First-principles data

1. STe₂ [Fmm2, #42]: rev-vdW-DF2 heat of formation 0.13 eV atom⁻¹
2. CoMn₆Ni [P6̄m2, #187]: RPA@PBEsol (remark: doubtful: it includes the strain energy of another functional's geometry) heat of formation 0.06 eV atom⁻¹